RhCu [Pmma], +1.2% uniaxial strain along [010]; GGA-PBE; N(E) within ~0.2 eV of E_F 1.249 states/eV per atom; average v_F 2.611 10⁵ m/s; DOS spin polarization near E_F -15.66 %; maximum spin magnetic moment on a single atom 0.679 μ_B